Computed values

At the r²SCAN level, Ge at the coincidence interface of Cu(111) with Ta-terminated trigonal Ta2N(0001) (most stable site, one solute atom per 0.72 nm², matched at 13:9 surface cells, rotated by 13.9°, Ta2N strained by -1.2% and -1.2%) (remark: an idealized interface, with no sites tried inside the Ta2N) shows a minimum Ge-Cu distance from the solute of 2.40 Å, a minimum Ge-Ta distance from the solute of 2.70 Å, a q<sub>Bader</sub> of the Ge solute of -0.35 e and a Voronoi atomic volume of segregated Ge of 12.8 Å3.